Calculated properties

1. copper (Cu) (#225), H–H interstitial–interstitial complex, supercell: 108 sites, separation: 5.07 Å, shared host neighbors: none, Cu neighbors of each H: 6: r2SCAN meta-GGA (remark: not checked against measurements) E_bind (> 0 attractive, < 0 repulsive) -0.015 eV